{"formula": "HfO2", "sg": "P42/nmc", "case": "+2.25% biaxial strain in the (001) plane", "xc": "DFT (PBE)", "softest optical mode frequency at q = 0 (negative if unstable) [1/cm]": -72.10}
{"formula": "β-SnSe", "case": "+2% biaxial strain in the (010) plane, other dimensions held", "xc": "rev-vdW-DF2", "mean NN distance [Å]": 2.728, "shortest Se–X distance (X in the first shell) [Å]": 2.728, "d_max from Se to its first coordination shell [Å]": 3.083}
{"formula": "Ca3NiReSe7", "sg": "I4mm", "xc": "DFT (PBEsol)", "electronic DOS in a window of about ±0.4 eV centered on the Fermi energy [states/eV per atom]": 0.557}
{"formula": "SrPbHf2O6", "sg": "Pmm2", "xc": "DFT (PBEsol)", "ρ_calc [g cm⁻³]": 8.935, "mean NN distance [Å]": 2.135, "unit cell dimension a [Å]": 4.097, "unit cell dimension b [Å]": 5.795, "unit-cell edge length c [Å]": 5.853, "mean distance between the Pb site and its first-shell neighbors [Å]": 2.402}